Calculated properties

Crystal & System & Method & Remark & Reverse activation barrier from the separately adsorbed products [eV] & Energy of the transition state relative to the gas-phase reactant [eV] \\
\hline
the reaction H2* → 2 H* on Mo(321) precovered with 1.8 PhEt per nm² & 1.67 nm² cell, PhEt: ethylbenzene & optB88-vdW//rev-vdW-DF2 & the same calculation in rev-vdW-DF2 missed its lab check on clean surfaces' barriers & 1.22 & -0.25 \\